DFT results

Task: estimate the PBEsol ΔSCF on r²SCAN geometries result for a nearest-neighbor N$_{O}$–F$_{O}$ pair in monoclinic InGaZnO$_{4}$ [P2/m, #10] (Ga and Zn ordered in rows, charge 0, on the O site with 2 Ga at 1.88 to 2.15 Å and 2 Zn at 1.97 Å and the O site with 2 Ga at 1.89 to 1.90 Å and 2 Zn at 1.99 to 2.34 Å, atom: Ga with 1 N at 1.90 Å and 4 O at 1.90 to 2.32 Å, 1.9 Å from the defect) (remark: such values missed their lab check, which had only other elements).
Answer: core-level Ga 2p binding-energy shift (relative to the perfect crystal) -0.37 eV